DFT results

TiGe in P63/mmc by GGA-PBE -> frequency of the lowest Γ-point optical mode (negative values denote imaginary frequencies) 102.3 1/cm